(710)-oriented monoclinic CsCu<sub>2</sub>Sc<sub>3</sub>Te<sub>6</sub> surface (C2/m), top layer CuTe, then CsSc<sub>3</sub>Te<sub>4</sub>, from the bulk band edges | hybrid DFT (HSE06) | ionization energy: 4.65 eV
cubic SrSnO3 (Pm-3m), (210) surface, ending in half a plane of SrO over SnO2, from the bulk band edges | DFT (r2SCAN) | electron affinity: 2.89 eV
tetragonal Ga<sub>2</sub>MgO<sub>4</sub> (P4<sub>1</sub>22), point defect Zn<sub>Ga</sub>, Wyckoff 4c, x = 0.25, y = 0.25, z = 0.38, in the chemical potential limit that most favors the defect | r2SCAN with HSE06 band edges (remark: further charges may be stable) | formation energy with Fermi level at valence band top (charge 0): 1.61 eV | formation energy with Fermi level at valence band top (charge -1): 3.08 eV
(10-1)-oriented monoclinic GaO<sub>4</sub>Ru surface (P2<sub>1</sub>/c), top layer 2 O, then GaRu | DFT (r2SCAN) | moment within spheres of topmost atoms (Ru): 1.23 μB
(102)-oriented tetragonal BeHgSe<sub>2</sub> surface (I-42d), top layer Se, then Hg<sub>2</sub>Be<sub>2</sub>Se<sub>2</sub> | DFT (r2SCAN) | outer atoms move out from slab middle (Se): 0.14 Å
Rb2Mo3O9(SeO3) (P63), (0001) surface, ending in Rb over 3 O, from the bulk band edges | hybrid DFT (HSE06) | ionization energy: 7.14 eV
K2Ca6Si4O15 (P2/c), Er on Ca's site, site 4g at 0.49 0.23 0.42 | r2SCAN with HSE06 band edges | unpaired electrons outside 4f shells (charge +1): 0.00 | unpaired electrons outside 4f shells (charge 0): 1 | unpaired electrons outside 4f shells (charge -1): 0.00
rhombohedral CrSiTe<sub>3</sub> (R-3) | r2SCAN+rVV10 | nearest neighbours (Si–Si): 2.27 Å | nearest neighbours (Si–Te): 2.52 Å | nearest neighbours (Cr–Te): 2.78 Å
tetragonal GaLaO<sub>4</sub>Sr (I4mm), point defect V<sub>La</sub> | hybrid DFT (HSE06) | transition level above valence band (+3/+1): 0.19 eV | transition level below conduction band (+3/+1): 4.59 eV | transition level above valence band (+1/0): 0.70 eV | transition level below conduction band (+1/0): 4.09 eV
hexagonal BaMo<sub>3</sub>Se<sub>3</sub> (P6<sub>3</sub>/m), point defect V<sub>Mo</sub><sup>0</sup>, in the molybdenum-rich limit | DFT (r2SCAN) | unrelaxed formation energy: 0.51 eV | change of net moment: 0.0 μB
(001)-oriented monoclinic Ge<sub>3</sub>Ni<sub>2</sub>O<sub>8</sub> surface (C2/m), top layer a half layer of Ge, then O, from the bulk band edges | r2SCAN+U | ionization energy: 6.81 eV
(110)-oriented monoclinic Li<sub>5</sub>NbO<sub>5</sub> surface (C2/m), top layer a half layer of O, then 2 Li, from the bulk band edges | DFT (r2SCAN) | ionization energy: 5.87 eV
chalcopyrite BeP<sub>2</sub>Sn, point defect V<sub>Sn</sub>, defect formation energy minimized over growth conditions | r2SCAN with HSE06 band edges (remark: further charges may be stable) | formation energy with Fermi level at valence band top (charge +2): 1.81 eV | formation energy with Fermi level at valence band top (charge +1): 1.83 eV | formation energy with Fermi level at valence band top (charge 0): 2.19 eV | formation energy with Fermi level at valence band top (charge -2): 6.20 eV | formation energy with Fermi level at valence band top (charge -3): 7.74 eV
Cs2KVF6 (R-3m), (01-12) surface, ending in KVF4 over F, from the bulk band edges | r2SCAN+U | ionization energy: 4.09 eV
RhGeTe (Pbca), Br on Te's site, in the growth that favours it most | r2SCAN with HSE06 band edges (remark: further charges may be stable) | formation energy with Fermi level in mid gap: 0.89 eV
GaSb, gold interstitial migration, q=+1 | DFT (r2SCAN) | migration barrier (in all three dimensions): 0.39 eV